formula	symmetry	case	method	result
Cs5CuSb2	R-3m	(11-20) surface, 9.5 Å film	HSEsol	ionization potential 2.25 eV
Zn2Ru2LaC	P4/mmm, no. 123	substitutional silicon impurity at the carbon site (Si_C), on 1 of 4 sublattice sites	DFT (PBEsol)	density of states within about 0.4 eV of the Fermi level 0.461 states/eV per atom
SnSTe(1 1 0)	Imma, no. 74	8.3 Å thick film	HSE06 hybrid DFT	calculated smallest direct gap 0.958 eV
ZnCoRuTa	F-43m, no. 216	neutral tantalum antisite on the cobalt site (Ta_Co), simulation box of 32 atoms	HISS	density of states within about 0.4 eV of the Fermi level 0.236 states/eV per atom
Cu3Mg2P(10-10)	P63/mmc, no. 194	8.6 Å thick film	HSE06 hybrid DFT	density of states within about 0.2 eV of the Fermi level 0.102 states/eV per atom
AlAuTi	F-43m, no. 216	-	DFT (PBEsol)	bulk modulus 130 GPa
Au3PdLa2Ge4	P-4m2, no. 115	substitutional aluminum impurity at the germanium site (Al_Ge) (site 2 of 3), on 1 of 16 sublattice sites	r2SCAN meta-GGA	substitution energy -0.75 eV
ordered Ta0.8Nb0.2C(0 0 1)	I4/m, no. 87	4.4 Å thick film	DFT (PBEsol)	work function 3.36 eV
AlAu2	I41/amd, no. 141	-	r2SCAN meta-GGA	density of states within about 0.4 eV of the Fermi level 0.287 states/eV per atom
Mg3Ga	Pmmn	neutral Mg vacancy (site 1 of 2), 32-atom cell	HSE06 hybrid DFT	density of states within about 0.4 eV of the Fermi level 0.298 states/eV per atom
InPd3Ba2	R-3m, no. 166	neutral palladium monovacancy (V_Pd), simulation box of 24 atoms	HSE06 hybrid DFT	density of states within about 0.4 eV of the Fermi level 0.475 states/eV per atom
ordered Zr0.5Ti0.5As	R3m, no. 160	neutral zirconium antisite on the arsenic site (Zr_As) (6-fold site), simulation box of 28 atoms	r2SCAN meta-GGA	density of states within about 0.4 eV of the Fermi level 0.539 states/eV per atom